DFT results

formula & symmetry & case & method & remark & result & lab value \\
\hline
bismuth manganese trioxide (BiMnO₃) & Cc, No. 9 & - & r²SCAN+U & - & highest magnetic moment on any atom 3.47 μB; spontaneous magnetization 0.75 T; absolute spin polarisation at the Fermi level 100 %; E(lowest non-FM order) − E(FM) 56 meV per magnetic atom & BiMnO3 (monoclinic perovskite, C2): ordered moment = 3.2 μB (for Mn, 20 K, neutron powder diffraction); BiMnO3 (monoclinic perovskite, C2/c): saturation moment per atom = 0.72 μB \\
PbS₆SrTi₂ & P2₁/m, No. 11 & - & r2SCAN & - & E_f -1.51 eV/atom & - \\
delafossite CoCuO₂ & - & gap: HSE06, wavelength: 246, period: 100, width: 30, height: 150 & r²SCAN+U with the gap of HSE06, with independent particles & - & thin-film refractive index (n) at λ = 246 nm 2.85; k (film, λ = 246 nm) 1.72 & - \\
BiRbSn & P6₃mc, No. 186 & - & r2SCAN & - & total magnetic moment per atom 0.00 μ_B/atom & - \\
MgN₂V & P2/c, No. 13 & - & r2SCAN & - & mean atomic volume 9.4 Å3/atom & - \\
Al₂Ca₂CuO₁₂Sb₂Zn & P4₂/n, No. 86 & - & r2SCAN & the magnetic order is undecided & highest magnetic moment on any atom 0.67 μB; spontaneous magnetization 0.06 T; E(lowest non-FM order) − E(FM) 0.0 meV per magnetic atom & - \\
CuNiSi₄ & P4/mmm, No. 123 & - & r2SCAN & - & total magnetic moment per atom 0.00 μ_B/atom & - \\
Au₃In₂La & P6₃/mmc, No. 194 & - & r2SCAN & - & bulk elastic modulus 84 GPa & - \\